Simulation summary

DFT (r2SCAN) predicts that an O atom (bonded to 1 In, 1 Ga and 1 Zn; 2.92 Å from the defect) at an O vacancy holding one H (charge -1; as H on metal; the missing O was bonded to 2 In and 1 Zn; nearest metals In at 1.9 Å, Zn at 2.2 Å, In at 2.2 Å, Ga at 3.3 Å and Ga at 3.6 Å) in amorphous InGaZnO4 (remark: such values missed their lab check; a learned potential made the glass; it may ionize in a larger cell; metals trap two of the electrons, and in HSE06 such forms are almost never as stable as charge +1; includes a lasting rearrangement of the glass) has a ¹⁷O quadrupole coupling C_Q (eQV_zz/h) of 5.46 MHz and an asymmetry parameter η of the electric field gradient tensor of 0.21.

DFT (r2SCAN) predicts that an O atom (bonded to 2 In and 2 Zn at 2.02 to 2.39 Å) in amorphous mixed oxide of indium, gallium and zinc in the atomic proportions 3:1:2 (defect-free quenched configuration #5) (remark: such values missed their lab check; a learned potential made the glass) has a ¹⁷O quadrupole coupling C_Q (eQV_zz/h) of 4.36 MHz and an asymmetry parameter η of the electric field gradient tensor of 0.75.

HSE06 on r2SCAN geometries gives an O atom (bonded to 2 Ga and 1 Zn; 2.76 Å from the defect) at interstitial H (charge +1; as a hydroxyl; nearest metals Ga at 2.4 Å, Zn at 2.7 Å, In at 2.7 Å, Ga at 2.8 Å and In at 3.0 Å) in amorphous mixed oxide of indium, gallium and zinc in the atomic proportions 1:2:1 (remark: such values missed their lab check; a learned potential made the glass) a ¹⁷O quadrupole coupling C_Q (eQV_zz/h) of 6.10 MHz.

HSE06 on r2SCAN geometries predicts that an O atom (bonded to 1 In and 3 Zn at 2.00 to 2.20 Å) in amorphous In-Zn mixed oxide with a molar In-to-Zn ratio of 2:1 (defect-free quenched configuration #2) (remark: such values missed their lab check; a learned potential made the glass) has a ¹⁷O quadrupole coupling C_Q (eQV_zz/h) of -3.02 MHz.

DFT (r2SCAN) gives an O atom (bonded to 1 In and 3 Zn; 3.61 Å from the defect) at an O vacancy (charge 0; the missing O was bonded to 1 In, 1 Ga and 1 Zn; nearest metals Ga at 1.6 Å, Zn at 1.7 Å, In at 2.3 Å, In at 3.0 Å and Zn at 3.1 Å) in amorphous mixed oxide of indium, gallium and zinc in the atomic proportions 4:2:3 (remark: such values missed their lab check; a learned potential made the glass) a ¹⁷O quadrupole coupling C_Q (eQV_zz/h) of 2.49 MHz and an asymmetry parameter η of the electric field gradient tensor of 0.78.

LAK on r2SCAN geometries predicts that an O atom (bonded to 3 In and 1 Zn; 3.91 Å from the defect) at interstitial H (charge -1; as H on metal; nearest metals In at 1.8 Å, In at 2.6 Å, In at 2.7 Å, In at 3.0 Å and In at 3.1 Å) in amorphous In-Zn mixed oxide with a molar In-to-Zn ratio of 5:1 (remark: such values missed their lab check; a learned potential made the glass; usually not the lowest form at this charge) has a ¹⁷O quadrupole coupling C_Q (eQV_zz/h) of -2.50 MHz.

LAK on r2SCAN geometries predicts that an O atom (bonded to 1 In, 1 Ga and 2 Zn; to 2 In and 2 Zn without the defect; 3.16 Å from the defect) at an O vacancy holding one H (charge -1; as H on metal; the missing O was bonded to 1 In and 2 Zn; nearest metals Zn at 1.9 Å, Zn at 2.3 Å, Zn at 2.9 Å, In at 2.9 Å and Zn at 3.3 Å) in amorphous In-Ga-Zn oxide (In:Ga:Zn = 1:1:2) (remark: such values missed their lab check; a learned potential made the glass; it may ionize in a larger cell; metals trap two of the electrons, and in HSE06 such forms are almost never as stable as charge +1; includes a lasting rearrangement of the glass) has a ¹⁷O quadrupole coupling C_Q (eQV_zz/h) of 2.82 MHz.